Formula	Space group	Case	Theory	Remark	Result
Ag$_{2}$Si$_{4}$BiAs$_{5}$	P1, #1	-	r²SCAN	doubtful: the gap is so narrow that the bands may be crossed or inverted	calculated band gap 0.0 eV
(001) CsZnBr$_{3}$ surface	C2/m, #12	film 17.4 angstroms in thickness	GAM	doubtful: it includes the strain energy of another functional's geometry	γ$_{surf}$ 0.1 J/m2
beta-BeH$_{2}$O$_{2}$	-	substitutional arsenic on the oxygen site (site 2 of 2), sublattice concentration 1/16	GGA-PBEsol	doubtful: the result may have an error that comes from the set-up or the analysis	maximum site-projected spin moment 0.090 Bohr magnetons
Y3NiGa3Sn2	P31m	neutral Sn vacancy, 27-atom cell	GGA-PBEsol	-	DOS within ~0.4 eV of E$_{F}$ 0.492 states/eV per atom
(001) Li$_{2}$O surface	P4$_{2}$/mnm, #136	film 13.8 angstroms in thickness	HSE	-	electron affinity 1.4 eV
HgZn2S2Te	P3m1	Se substituting for Te (next to 4 Zn), 1 in 8	r²SCAN	-	calculated E$_{gap}$ (HOMO-LUMO) 0.000 eV
B$_{4}$PAs$_{2}$Sb	R3m, #160	-	HSE	-	calculated band gap 1.2 eV
(001) LiGdO$_{2}$ surface	Pnma, #62	film 7.9 angstroms in thickness	HSEsol	-	maximum site-projected spin moment 6.858 Bohr magnetons
Mg$_{2}$CuInS$_{4}$	I$\bar{4}$2m, #121	-	HSE	-	calculated band gap 2.5 eV
ZrPd2	I4/mmm	neutral Zr-on-Pd antisite, 27-atom cell, Zr-rich	HSE	doubtful: it includes the strain energy of another functional's geometry	E$_{form}$ 0.4 eV
(110) Hf$_{3}$FeRh$_{2}$ surface	P4/mmm, #123	film 8.8 angstroms in thickness	GGA-PBEsol	-	γ$_{surf}$ 1.9 J/m2
MoWRu$_{5}$Cu	Amm2, #38	-	HSE	-	DOS within ~0.4 eV of E$_{F}$ 0.551 states/eV per atom; energy relative to the composition-weighted average of W$_{2}$Ru$_{5}$Cu and Mo$_{2}$Ru$_{5}$Cu in their Amm2 forms 0.347 meV per atom